1. 2H-CuYO2 [No. 194]: HSE06 calculated band gap 3.98 eV; vs observed: CuYO2 (phase not stated): optical gap = 3.5 eV
2. monoclinic ordered MgGe2TeS0.5Se1.5 [No. 8]: PBEsol lattice constant a 20.59 Å, lattice constant b 3.998 Å, lattice constant c 6.972 Å, density 5.281 g/cm³, mean distance to the nearest neighbour 2.691 Å, β of the conventional cell 108.9 °
3. tetragonal NbTi2Te2 [No. 139]: rVV10 bulk modulus 54 GPa
4. triclinic GaAlNP [No. 1], +1.5% uniaxial strain along [100]: r2SCAN volume 15.4 Å³/atom